According to DD-r2SCAN, a Co-for-Y substitution (CoY) in C-type yttrium sesquioxide (minimum-energy configuration at every charge state) (remark: not checked against measurements) has a relaxation volume (charge -1, Fermi level at the valence band top) of -5.8 Å³ and a relaxation volume (charge -1, Fermi level at the conduction band bottom) of -10.5 Å³.

At the r2SCAN+rVV10 level, the perovskite phase of NaTaO3 ((111) epitaxial film at a biaxial misfit strain of 0%, P21/c phase) (remark: not checked against measurements; functionals give different space groups) shows a strain energy relative to the stress-free cell of 1.7 meV per formula unit and a mean in-plane stress (positive if tensile) of -0.7 GPa.

At the r²SCAN level, a Ga atom (bonded to 4 O; 3.19 Å from the defect) at an O vacancy holding one H (charge -1; as H on metal; the missing O was bonded to 4 Ga; nearest metals Ga at 1.4 Å, Ga at 1.8 Å, Ga at 2.3 Å, Ga at 2.5 Å and Ga at 3.3 Å) in indium gallium oxide (amorphous, 1 In per 5 Ga) (remark: not checked against measurements; a learned potential made the glass; it may ionize in a larger cell; metals trap two of the electrons, and in HSE06 such forms are almost never as stable as charge +1; without the cell's charged background, about 0.2 eV higher per unit of positive charge; with the core hole its sign may differ) shows an initial-state Ga 1s binding-energy shift (relative to its element's mean in the defect-free film) of 0.04 eV and an initial-state Ga 1s binding-energy shift (relative to the same atom without the defect) of -0.14 eV.

At the HSE06-D3(BJ)//r2SCAN+rVV10 with a CCSD(T) cluster correction level, the etch step (*N)2(*NH)SiH + HF(g) + HF(g) → (*N)(*NH)SiHF + *NH + HF(g) (HF breaking the Si-N back bond (to *N), with a second HF as the proton's relay) on β-Si3N4(0001) with 6.0 Si-H and 6.0 NH per nm² (cell area 1.50 nm²) (remark: not checked against measurements; a better way to the gas may need less) shows a desorption energy of the gaseous product of 0.33 eV.

According to r²SCAN, an In atom (bonded to 4 O; to 5 O without the defect; 2.47 Å from the defect) at an O vacancy (charge +2; the missing O was bonded to 1 In and 2 Ga; nearest metals Ga at 2.2 Å, Ga at 2.3 Å, In at 2.5 Å, Ga at 2.8 Å and Ga at 3.6 Å) in indium gallium oxide (amorphous, 1 In per 1 Ga) (remark: not checked against measurements; a learned potential made the glass; without the cell's charged background, about 0.2 eV higher per unit of positive charge; with the core hole its sign may differ) has an initial-state In 1s binding-energy shift (relative to its element's mean in the defect-free film) of 0.79 eV and an initial-state In 1s binding-energy shift (relative to the same atom without the defect) of 0.56 eV.

According to r2SCAN+rVV10, a Cl atom (bonded to Al, and to W of the surface) of intact adsorbed AlMe2Cl on bare W(110) slab (adsorbate coverage of 0.88 per nm²) (remark: at best metastable, as a reacted form is lower) has a bond length Cl-Al of 2.33 Å, a bond length Cl-W (to the surface) of 2.53 Å and a height above the adsorbate-free surface's top heavy atom of 2.5 Å.

At the PBEsol on HSE06 geometries level, the Ti-Si pair (TiZr–SiZr) in baddeleyite (zirconium(IV) oxide) (charge +1, spin 1/2, about C1 symmetry, nucleus: Zr with 7 O at 2.02 to 2.46 Å, 2.12 Å from the atom with the most spin) (remark: a lower, rearranged state exists; the isotropic part is numerically unsure by about 3 MHz; the isotropic part lacks core polarization) shows an isotropic ⁹¹Zr hyperfine coupling a of 9.11 MHz.

According to r2SCAN on HSE06 geometries, Li on Ga's site next to Ti on Ga's site in beta-Ga2O3 (space group C2/m) (charge +2, spin 3/2, on the Ga site with 4 O at a mean 1.84 Å and the Ga site with 6 O at a mean 2.00 Å, about Cs symmetry, nucleus: Ga with 6 O at 1.93 to 2.06 Å, 4.4 Å from the atom with the most spin, mean of 2 alike) (remark: the ground state is unsure; the sign means little, as η is near 1) has a quadrupole coupling eQVzz/h of ⁶⁹Ga of 10.3 MHz.

According to LC-ωPBE-D3(BJ)/SMD//B3LYP-D4 with no outer waters and a literature proton hydration energy, the ionization equilibrium [TaO(C3H2O4)(OH)2(H2O)]⁻ ⇌ H⁺ + [TaO(C3H2O4)(OH)3]²⁻ in water (ligand, in any protonation state: malonate) (remark: the same calculation in ωB97M-V/SMD missed its lab check; the method's mean absolute error on like measurements is 4.1 log units) has a pKa at 25 °C of 9.2.

At the PBEsol ΔSCF on HSE06 geometries level, a Hf atom (bonded to 6 O at 1.95 to 2.47 Å; 2.5 Å from the defect's centre; 0.6 Å into the amorphous HfO2 from the SiO2/HfO2 interface nearest the channel's upper face) at an O vacancy (charge 0; 1.6 Å into the amorphous HfO2 from the SiO2/HfO2 interface nearest the channel's upper face) in a stack of HfO2/SiO2 on Si(001) (remark: atoms' shifts narrowly missed their lab check; one small model of the interface; atoms move off their sites; the defect has rebonded away from its first site; a final state kept from drawing electrons into an empty level; the frozen core made Hf's shifts 21% too large in test molecules) shows a core-level Hf 4f binding-energy shift (relative to the mean line inside the amorphous HfO2 without the defect) of -0.34 eV, an initial-state part of the Hf 4f shift (relative to the mean line inside the amorphous HfO2 without the defect) of -0.40 eV and a final-state (screening) part of the Hf 4f shift (relative to the mean line inside the amorphous HfO2 without the defect) of 0.06 eV.

According to HISS, a Si vacancy with added 4 H near the interface of HfO2/SiO2 on Si0.75Ge0.25(001) strained to Si (depth 3.1 Å in Si0.75Ge0.25 from interface 1, upper Si0.75Ge0.25(001)/SiO2 interface) (remark: one site in one model; shallow levels aren't counted) has a stable charge across the gap of Si0.75Ge0.25 of 0.00 e.

At the HSE06 on r2SCAN geometries level, a Zn atom (bonded to 4 O at 1.90 to 2.03 Å) (the higher in coupling of 2 such) in amorphous oxide with a metal composition of In:Ga:Zn = 1:1:2 (pristine, quenched model 8) (remark: such values missed their lab check; a learned potential made the glass) shows a quadrupole coupling C_Q of ⁶⁷Zn of -18.5 MHz.

According to GGA-PBEsol, diffusion of the Co self-interstitial along the coincidence interface of Si-terminated CoSi2(111) with N-terminated WC-type TaN(0001) (periodic interface cell with 7:12 surface cells, 10.9° between the lattices, TaN strain -2.2% × -2.2%) (remark: the same calculation in r2SCAN missed its lab check; an idealized interface; not relaxed in its magnetic state; a lower structure may exist; the clean interface may be only metastable) has a segregation energy from the same defect in bulk CoSi2 (negative if bound) of -0.12 eV.

According to r²SCAN, diffusion of the interstitial Cu along the Σ9 (221)[1-10] symmetric tilt grain boundary in rock-salt TiN (remark: not checked against measurements; a path might leave an antisite behind) has a migration barrier (along [11-4]) of 4.44 eV, a migration barrier in the easiest direction minus the bulk's of 0.19 eV and a migration barrier in the easiest direction minus the bulk's, plus the segregation energy of -6.22 eV.

At the HSE level, Si on C's site next to interstitial H in C (space group Fd-3m) (net spin 1 μB at charge 0 and 0 μB at charge -1, in a metastable form at charge 0) (remark: the pair isn't bound at some charges; such barriers missed their lab check, and real ones can be far lower) shows a Marcus capture barrier (electron capture at charge 0) of 1.67 eV.

At the HSE level, a Pt-for-Ti substitution (PtTi) in rutile titanium(IV) oxide (charge +2, spin 1, about C1 symmetry, nucleus: Pt with 6 O at 1.91 to 1.97 Å, part of the defect, 1.91 Å from the atom with the most spin) (remark: transition-metal guests' couplings missed their lab check; much of the isotropic part may be the PAW potential's error; the orbital term is left out, and may be large) shows a principal ¹⁹⁵Pt hyperfine value (smallest in size) of -362 MHz, a principal ¹⁹⁵Pt hyperfine value (middle in size) of -538 MHz, a principal ¹⁹⁵Pt hyperfine value (largest in size) of -547 MHz and a core-polarization part of the isotropic ¹⁹⁵Pt hyperfine coupling of -501 MHz.